Calculated properties

NaLi2P2 (I4/mmm) by r²SCAN → crystallographic density D_x 1.91 g/cc, decomposition energy (negative if stable) 54 meV/atom, cohesive energy 2.80 eV/atom, total density of states (TDOS) at E_F 0.27 per eV per atom
NaSbO₂ (C2/c) by an independent-particle absorption spectrum (r2SCAN+rVV10, shifted to HSE06's gap) → birefringence at a wavelength of 589 nm 0.285, RI at 589 nm 2.19, calculated optical absorption edge minus bandgap 0.41 eV
Zr₂PNI₂ (P2₁/m) by r2SCAN+D4 → mean atomic volume 28.0 A^3/atom
Ca₃SnS₄ (Pm-3m) by r2SCAN+rVV10 → electron effective mass m* 0.23 m_e
Sr₂CaMgSn₂ (P-4m2), temperature: 600, doping: 20 by a constant relaxation time in r2SCAN with spin-orbit coupling → constant-relaxation-time thermoelectric power for 10²⁰ electrons/cm³ at 600 K -222 μV K⁻¹, constant-relaxation-time thermoelectric power for 10²⁰ holes/cm³ at 600 K 186 μV K⁻¹
K2Se3 (Cmc21) by DD-r2SCANH with spin-orbit coupling → calculated band gap 1.89 eV
Rb₃Nb₃O₆(BO₃)₂ (P31m) by r²SCAN → crystallographic density D_x 4.56 g/cc, decomposition energy (negative if stable) -18 meV/atom, cohesive energy 6.13 eV/atom
Hf₂TaN₄ (C2/m) by r2SCAN, from the optical spectrum → intraband plasma energy ħω_p 3.23 eV